Relaxed structures from a DFT study of the recoil ejection of H2O from the surface of a rearranged form of amorphous InGaZnO4 with OH, then modified (added HCl: 5.2 per nm²)

They can include metastable forms, forms that only their symmetry keeps from distorting, and reference structures, such as a clean host or a free molecule. Many lattices were held, and may come from another functional. Learned potentials proposed many of the starting structures, and made any amorphous part.

A slab (6 Cl, 12 Ga, 20 H, 12 In, 55 O and 12 Zn atoms), relaxed in r2SCAN with the first 49 atoms held:
117
Lattice="10.829 0 0 0.3179 10.7511 0 0 0 27.6" pbc="T T F"
H 6.159 1.301 2.038
H 9.985 6.903 2
O 6.706 1.677 2.732
H 1.831 8.44 2.737
O 10.09 6.826 2.95
O 8.868 9.608 3.05
H 6.772 5.285 3.134
O 2.513 8.651 3.381
H 3.297 10.146 3.561
Zn 3.717 7.121 3.902
Zn 6.086 3.032 4.03
O 6.423 4.947 3.963
O 2.601 5.678 4.016
In 7.698 0.346 4.124
Zn 0.766 6.134 4.088
Ga 9.493 8.29 4.071
O 3.888 10.652 4.162
O 5.386 7.717 4.442
O 4.489 2.702 5.114
O 0.259 7.92 5.051
O 1.716 3.176 5.243
Zn 1.709 9.127 5.236
Ga 4.83 9.322 5.173
O 7.258 2.042 5.269
In 2.622 1.39 5.402
H 9.552 5.044 5.396
O 10.501 5.272 5.447
O 6.345 10.305 5.376
O 8.415 7.617 5.45
In 3.377 4.463 5.578
In 6.727 6.307 5.645
O 9.246 10.389 5.787
O 0.994 0.127 5.881
O 3.435 8.629 6.243
In 5.629 1.426 6.6
O 8.09 4.944 6.619
O 4.987 5.459 6.582
Ga 10.218 0.599 6.681
O 9.913 2.411 6.734
Zn 8.079 2.971 6.749
In 10.23 7.105 6.838
In 7.68 9.351 6.783
In 0.573 3.853 6.89
O 3.678 0.929 7.12
O 2.184 5.177 7.183
Zn 4.381 7.154 7.381
O 6.287 7.765 7.385
O 6.467 2.804 7.964
Zn 2.419 8.977 7.968
O 0.532 8.53 7.849
O 6.423 0.029 8.164
O 10.37 5.419 8.195
O 1.511 2.392 8.321
Zn 5.662 4.625 8.265
O 8.727 8.337 8.385
O 9.866 0.367 8.521
H 6.143 10.158 8.699
Ga 2.926 1.24 8.779
Ga 8.693 4.951 8.777
O 3.321 7.392 8.907
Ga 10.21 9.345 9.053
In 2.288 5.437 9.232
O 7.051 5.727 9.16
Ga 7.06 7.598 9.196
O 2.486 10.399 9.268
O 4.117 4.472 9.425
In 10.647 2.245 9.522
O 8.689 3.111 9.552
In 6.867 1.616 9.656
O 5.801 8.994 9.824
O 4.31 1.611 9.993
O 0.871 3.99 10.546
O 1.184 6.687 10.471
Zn 4.14 8.147 10.528
Ga 4.521 3.296 10.75
O 7.725 0.166 10.858
O 9.116 5.305 10.878
H 1.667 7.424 10.944
O 10.571 9.385 10.858
O 6.351 3.14 11.017
O 7.729 7.886 11.018
Zn 1.704 10.334 11.065
O 0.264 1.236 11.29
Ga 6.898 9.524 11.287
Ga 8.03 3.822 11.434
H 10.431 8.535 11.357
Ga 10.921 5.58 11.487
O 2.569 8.667 11.579
H 3.556 0.929 11.702
Zn 9.346 0.5 11.944
Cl 4.771 6.441 12.031
O 2.731 0.868 12.229
O 3.445 3.541 12.242
Ga 8.349 6.67 12.235
O 8.921 2.506 12.418
In 1.385 2.794 12.372
O 10.145 7.103 12.448
H 3.475 4.483 12.495
H 2.706 8.501 12.539
O 7.511 5.059 12.816
O 0.928 4.839 12.991
H 6.572 5.179 13.033
Cl 5.759 10.077 13.005
H 2.934 0.521 13.21
H 8.943 2.685 13.37
H 0.718 5.138 13.891
H 3.855 7.598 14.031
Cl 10.175 10.257 13.956
Zn 10.157 7.969 14.192
O 3.107 8.184 14.234
Cl 7.831 7.632 14.339
O 3.002 0.105 14.583
H 3.247 9.877 14.635
Cl 0.848 2.292 14.677
H 2.435 7.667 14.731
H 2.218 0.511 14.993
Cl 0.634 7.001 15.661
